EAM (force field) gives the Fe-Pt-Ni compound FePtNi (P3m1, trigonal) a bulk modulus of 170 GPa.
PET-OMAD-S (machine-learned potential) gives the Mo-W-Sn compound MoW$_2$Sn$_6$ (C222, orthorhombic) a bulk modulus of 142 GPa.